Compound & Space group & Case & Functional & Result & expt. \\
\hline
intermetallic CaPdIn & Pnma, no. 62 & - & r2SCAN meta-GGA & solar absorptance of a flat surface 36 %; LSPR quality factor −ε′/ε″ (λ = 633 nm) 0.57; reflectance at 633 nm 60 %; T$_{vis}$ (daylight, 10 nm thick film) 34 % & - \\
titanium nitride TiN & P6$_{3}$/mmc, no. 194 & - & DFT (PBEsol) & formation energy -1.86 eV atom⁻¹ & TiN (cubic, Fm-3m): formation enthalpy -338 kJ/mol (298 K) \\
thallium tantalum chloride TlTaCl$_{6}$ & P$\bar{1}$, no. 2 & - & r2SCAN+rVV10 & magnetic moment 0.00 μ_B/atom & - \\
copper titanium sulfide CuTiS$_{2}$ & Pm, no. 6 & - & r2SCAN+rVV10 & formation energy -1.09 eV atom⁻¹ & - \\
P$_{5}$S & Imm2, no. 44 & temperature: 300 & r2SCAN meta-GGA & phonon thermal conductivity κ$_{ph}$ in the direction where it is highest, from the Boltzmann equation with r2SCAN at 300 K 13.86 W/(m·K); κ$_{lat}$ along the lowest-conductivity axis (T = 300 K, r²SCAN) 3.79 W/(m·K); r2SCAN anisotropy ratio (max/min) of the lattice thermal conductivity κ$_{L}$ at 300 K 3.7; lattice contribution to the thermal conductivity at 300 K (directional average, single isotope per element, r2SCAN + BTE) 8.02 W/(m·K); mean phonon Γ/ω (r2SCAN, 300 K) 0.6 %; wave-like tunneling fraction of the lattice thermal conductivity at 300 K from the Boltzmann transport equation with r2SCAN 1 % & - \\
GaSeBr & P6$_{3}$mc, no. 186 & - & r2SCAN with spin-orbit coupling & r²SCAN spin-splitting energy ΔE at the VBM 0.000 meV; α$_{R}$ (VBM, r2SCAN) 0.00 eV Å; spin splitting at the bottom of the conduction band with the r2SCAN meta-GGA 6 meV; Rashba coupling strength α$_{R}$ at the bottom of the conduction band in r2SCAN 0.35 eV Å; single-axis share of the spin texture at the conduction band minimum in r²SCAN 50 % & - \\
LaBi$_{2}$O$_{4}$I & P4/mmm, no. 123 & - & G0W0 with spin-orbit coupling & calculated band gap 2.03 eV & - \\
intermetallic RhPb$_{2}$ & I4/mcm, no. 140 & - & r2SCAN with the coupling to phonons & electronic specific heat coefficient γ calculated with r2SCAN 5.29 mJ/(mol K²) & - \\
half-Heusler TiIrSn & - & - & r2SCAN meta-GGA & average interband ε$_{2}$ from 800 to 2500 nm 9.6; mean absorption cross section per unit volume of a small sphere in water at wavelengths from 700 to 1350 nm 2.9 μm² per μm³; mean absorption cross section per unit volume of a small sphere in water at wavelengths from 400 to 700 nm 13.1 μm² per μm³ & - \\
CrP2 & Pnnm & - & r2SCAN meta-GGA & highest zone-centre vibrational wavenumber excluding the longitudinal-optical (LO) shift 462 cm⁻¹; min. optical phonon freq. 137 cm⁻¹; RMS phonon frequency 293 cm⁻¹ & - \\
intermetallic SrCaSn & Pnma, no. 62 & - & r2SCAN meta-GGA & electron effective mass in the lightest direction 0.12 m_e; electron effective mass in the heaviest direction 0.81 m_e; electron DOS mass 0.39 m_e; splitting between the lowest and next conduction bands at the conduction band minimum 0.76 eV; minimum interband spacing to the next-higher band over near-edge electron states 0.61 eV; minimum eigenvalue of the hole effective-mass tensor 0.24 m_e & - \\
ScSCl & Pmmn, no. 59 & temperature: 600, doping: 21 & a constant relaxation time in r2SCAN with spin-orbit coupling & CRTA Seebeck coefficient α at an n-type doping level of 10²¹ cm⁻³ and 600 K -182 uV/K; Seebeck coefficient at 600 K and a hole concentration of 10²¹ cm⁻³ in the constant relaxation time approximation 71 uV/K & - \\